Simulation summary

With r2SCAN+rVV10, we obtain for the polar Pca2₁ phase of Hf₀.₅Zr₀.₅O₂ with 6.25 cat.% Er and compensating vacancies on 1.56% of O sites (lattice-matched to the polar phase's (001) plane under 0% biaxial strain, own minimum-energy orientation, cation disorder from a single Hf₁₅Zr₁₅Er₂O₆₃ SQS) an effective coordination number of Er of 6.4, a mean bond length of Er of 2.248 Å, an effective coordination number of Hf of 6.7, a mean bond length of Hf of 2.131 Å, an effective coordination number of Zr of 6.6 and a mean bond length of Zr of 2.142 Å.